DFT results

[PBEsol+DMFT] Sr2Rh4NiBi3 (space group P-4m2), on the lattice of Sr2Rh4NiSb3: long-time d-shell moment in the paramagnet (maximum over sites) = 0.367 μ_B, maximum equal-time d-shell moment = 1.129 μ_B, quasi-particle mass in units of the bare band mass = 1.489
[HSE06] FeMnNi3Pd3 (space group C2/m) (remark: doubtful: the cell isn't fully relaxed): E_form = -0.40 eV/atom
[r2SCAN] BaNPt (space group P4_2/mmc), +4.5% shear strain between [100] and [001]: mean nearest-neighbor separation = 2.227 Å, minimum distance from N to its nearest neighbors = 1.931 Å, longest N–neighbour distance in the first coordination sphere = 1.931 Å
[rVV10] MnSe5Ta (space group P2_1/m), +0.75% uniaxial strain along [010] (remark: not the ground state): a = 9.230 Å, lattice parameter b = 3.603 Å, lattice parameter c = 10.53 Å, calculated density = 6.623 g/cm³, mean nearest-neighbor separation = 2.550 Å, minimum distance from Se to its nearest neighbors = 2.490 Å
[r2SCAN] Cs2HfO3 (space group Cmce): calculated density = 5.528 g/cm³, mean nearest-neighbor separation = 2.290 Å, a = 6.446 Å, lattice parameter b = 12.84 Å, lattice parameter c = 14.29 Å, shortest interatomic distance involving Hf = 1.906 Å
[SG4] Ta3Ti2V3 (space group Immm), on the lattice of Ti2Ta3Nb3: density of states within about 0.2 eV of the Fermi energy = 1.701 states/eV per atom
[r2SCAN] ordered Li0.5Na0.5TaSe3 (space group Amm2): electron band mass = 0.78 mₑ
[r2SCAN+D3(BJ)] HfTiBr6 (space group P-31m), +4.5% biaxial strain in the (11-20) plane: volume = 31.5 Å3/atom
[r2SCAN] TiInF6 (space group R-3m) (remark: without LO-TO splitting): maximum zone-center phonon frequency (no LO-TO splitting) = 618 cm⁻¹
[r2SCAN+rVV10] Pd4AuCuSn4 (space group Pm): volume = 18.7 Å3/atom
[HSE12] Cu21Ir2Ni (space group P2/m): volume = 12.1 Å3/atom
[r2SCAN] La4MgSr (space group P4/mmm): volume = 38.0 Å3/atom